First-principles data

CoLi₇N₄ [P4₂/nmc, tetragonal] by r2SCAN → Co–N nearest-neighbor distance 1.80 angstrom, Li–N nearest-neighbor distance 2.02 angstrom
C14H8ClCrHgNO3 [P21] by HSE06 → calculated Eg^dir 3.32 eV, calculated band gap with SOC 3.27 eV, calculated Eg^dir (with SOC) 3.31 eV
CmAsO₃ [P2₁/m, monoclinic] by r2SCAN → calculated energy gap 3.10 eV
Ac2NiSnO6 [P21/c] by r²SCAN+U → me* (⊥ ab) 1.1 m_0, b-axis electron effective mass 1.5 m_0, effective electron mass in the a direction 1.7 m_0
NiTmP [P6₃/mmc, hexagonal] by r2SCAN (remark: 4f levels left out) → calculated energy gap 0.00 eV
ThSe₃ [P2₁/m, monoclinic] by r²SCAN+rVV10 → effective mass of electrons 0.48 m_0
BaK₂I₄ [C2/m, monoclinic] by r²SCAN+rVV10 → calculated Eg^dir 4.04 eV, calculated band gap with SOC 3.66 eV
LiMnHP2O7 [P-1] by HSE06 → max. abs. magnetic moment per Mn atom (within atomic spheres) 4.22 Bohr magnetons
Ru₂TaTe₆ [C2/m, monoclinic] by r²SCAN+rVV10 → density of states at the Fermi level 0.59 per eV per atom
K-phase YSiO₂N [C2/c, monoclinic] by r2SCAN → bulk modulus B0 126 GPa
Pt₄Zr₃Si₄ [Immm, orthorhombic] by r2SCAN → ΔEf -1.10 eV atom⁻¹
ScInMo2O8 [P-3m1] by r²SCAN+U → 3d-projected electron count per Sc site in the occupied bands 1.1, Sc 3d-band center vs. VBM (occupied states) -3.77 eV, 5s-projected electron count per In site in the occupied bands 1.9, In 5s-band center vs. VBM (occupied states) -0.88 eV, 5p-projected electron count per In site in the occupied bands 0.4, In 5p-band center vs. VBM (occupied states) -3.46 eV
C₇H₁₆N₂O₄ [P2₁, monoclinic] by r²SCAN+rVV10 → calculated energy gap 4.96 eV
Ga₆ZnAg [C2/m, monoclinic] by r2SCAN → L* 92, colour parameter a* -1, b* coordinate in CIELAB colour space 0.00, CIELAB chroma 1
CeTe₂O₆ [P2₁/c, monoclinic] by r²SCAN + spin-orbit coupling → r²SCAN energy gap with spin-orbit interaction 1.46 eV
SnBiCsCl₆ [P312, trigonal] by r²SCAN+rVV10 → effective mass of electrons 0.96 m_0